{"formula": "Sc2InGaO6", "sg": "R3", "xc": "DFT (PBEsol)", "electron effective mass [electron masses]": 0.38}
{"formula": "Ga2Al3P2As3", "sg": "Imm2, orthorhombic", "case": "-1% biaxial strain in the (100) plane", "xc": "DFT (PBE)", "remark": "doubtful", "electron effective mass [electron masses]": 0.34}
{"formula": "La2Lu2N3F3", "sg": "Pm, monoclinic", "case": "+2% biaxial strain in the (001) plane", "xc": "DFT (r2SCAN)", "electron effective mass [electron masses]": 0.78}
{"formula": "TlNaCl2", "sg": "P4/mmm, tetragonal", "xc": "revPBE", "electron effective mass [electron masses]": 0.60}
{"formula": "NaSrIn3P4", "sg": "P-43m, cubic", "xc": "PBE+D3(BJ)", "electron effective mass [electron masses]": 0.05}
{"formula": "ordered Hf0.5Zr0.5O2", "sg": "Pc, monoclinic", "xc": "DFT (r2SCAN)", "electron effective mass [electron masses]": 1.95}
{"formula": "RbPbI3", "sg": "Pnma", "xc": "DFT (PBEsol)", "electron effective mass [electron masses]": 0.45}
{"formula": "MgZn3O4", "sg": "P3m1", "case": "-0.8% biaxial strain in the (0001) plane", "xc": "DFT (PBEsol)", "electron effective mass [electron masses]": 0.20}
{"formula": "YSc2In2N5", "sg": "R3m, rhombohedral", "xc": "revPBE", "electron effective mass [electron masses]": 0.55}
{"formula": "ordered Ge0.75Si0.25O2", "sg": "P2/m, monoclinic", "case": "at 10 GPa", "xc": "DFT (PBEsol)", "electron effective mass [electron masses]": 0.32}
{"formula": "orthorhombic silicon(IV) selenide", "sg": "Ibam, orthorhombic", "xc": "RPBE", "electron effective mass [electron masses]": 0.60}
{"formula": "Al4PAs2Sb", "sg": "P3m1", "xc": "DFT (PBEsol)", "electron effective mass [electron masses]": 0.16}
{"formula": "ordered WS1.5Se0.5", "sg": "P3m1, trigonal", "case": "+3% uniaxial strain along [11-20], other dimensions held", "xc": "GFN1-xTB (tight binding)", "electron effective mass [electron masses]": 0.56}
{"formula": "HfTi2Ni3Sn3", "sg": "Imm2, orthorhombic", "case": "-0.8% uniaxial strain along [001]", "xc": "DFT (PBE)", "remark": "doubtful", "electron effective mass [electron masses]": 0.69}
{"formula": "Mg5ZnS6", "sg": "C2/m, monoclinic", "case": "-1% uniaxial strain along [100]", "xc": "DFT (PBEsol)", "electron effective mass [electron masses]": 0.38}
{"formula": "ordered Sn0.5Si0.5S2", "sg": "P2/m, monoclinic", "xc": "PBE+D3(BJ)", "electron effective mass [electron masses]": 0.30}
{"formula": "LaScB2O6", "sg": "R-3, rhombohedral", "xc": "DFT (PBEsol)", "remark": "doubtful", "electron effective mass [electron masses]": 2.95}
{"formula": "PbSb2O6-type calcium metaantimonate", "sg": "P-31m, trigonal", "case": "+2.4% biaxial strain in the (10-10) plane", "xc": "DFT (LDA)", "electron effective mass [electron masses]": 0.38}
{"formula": "ordered AlP0.5Sb0.5", "sg": "R3m, rhombohedral", "xc": "DFT (r2SCAN)", "remark": "doubtful", "electron effective mass [electron masses]": 0.35}
{"formula": "La2O2Se (lanthanum oxyselenide)", "sg": "P-3m1, trigonal", "case": "+1% biaxial strain in the (10-10) plane", "xc": "DFT (r2SCAN)", "remark": "doubtful", "electron effective mass [electron masses]": 0.91}
{"formula": "Zn2As2O7 (zinc pyroarsenate)", "sg": "C2/m, monoclinic", "case": "+2% biaxial strain in the (010) plane", "xc": "DFT (r2SCAN)", "electron effective mass [electron masses]": 0.30}
{"formula": "Pb3Sn2TiO9", "sg": "Pm", "case": "-0.8% biaxial strain in the (001) plane", "xc": "AM05", "electron effective mass [electron masses]": 0.41}
{"formula": "MgS", "sg": "P63mc", "case": "-2.25% biaxial strain in the (11-20) plane", "xc": "DFT (PBEsol)", "electron effective mass [electron masses]": 0.25}
{"formula": "Cs2NaFeF6", "sg": "Fm-3m", "xc": "AM05", "remark": "doubtful", "electron effective mass [electron masses]": 8.64}